[PBEsol on r²SCAN geometries] RuTi in Pm-3m, #221, W solute, chemical potentials bounded by the elemental phases or spontaneous vacancy formation, competing compounds not considered (remark: the same calculation in r2SCAN missed its lab check): activation energy for Ti-vacancy-mediated diffusion at equilibrium under Ru-rich conditions, referenced to the most stable site = 5.70 eV, activation energy for Ti-vacancy-mediated diffusion at equilibrium under Ti-rich conditions, referenced to the most stable site = 9.18 eV
[r²SCAN] TiB2 (titanium diboride) in P6/mmm, #191, Co solute, chemical potentials bounded by the elemental phases or spontaneous vacancy formation, competing compounds not considered (remark: this method missed its lab check; may not be converged with the cell's size; this route is in doubt): activation energy for Ti-vacancy-mediated diffusion at equilibrium under Ti-rich conditions, referenced to the most stable site = 12.26 eV, activation energy for Ti-vacancy-mediated diffusion at equilibrium under B-rich conditions, referenced to the most stable site = 6.73 eV
[RPBE on r²SCAN geometries] Ti2N (dititanium nitride) in P42/mnm, #136, Co solute, chemical potentials bounded by the elemental phases or spontaneous vacancy formation, competing compounds not considered (remark: the same calculation in r2SCAN missed its lab check): activation energy for Ti-vacancy-mediated diffusion at equilibrium under Ti-rich conditions, referenced to the most stable site = 5.71 eV, activation energy for Ti-vacancy-mediated diffusion at equilibrium under N-rich conditions, referenced to the most stable site = 3.40 eV
[optB86b-vdW on r²SCAN geometries] TiC in Fm-3m, dissolved Si, rich limits set by the pure elements or spontaneous vacancies, ignoring other compounds (remark: the same calculation in r2SCAN missed its lab check; this route is in doubt): activation energy for Ti-vacancy-mediated diffusion at equilibrium under Ti-rich conditions, referenced to the most stable site = 9.86 eV, activation energy for Ti-vacancy-mediated diffusion at equilibrium under C-rich conditions, referenced to the most stable site = 8.17 eV
[optB86b-vdW on r²SCAN geometries] Ti5Si3 (pentatitanium trisilicide) in P63/mcm, #193, Al solute, chemical potentials bounded by the elemental phases or spontaneous vacancy formation, competing compounds not considered (remark: the same calculation in r2SCAN missed its lab check): activation energy for Ti-vacancy-mediated diffusion at equilibrium under Ti-rich conditions, referenced to the most stable site = 7.02 eV, activation energy for Ti-vacancy-mediated diffusion at equilibrium under Si-rich conditions, referenced to the most stable site = 3.89 eV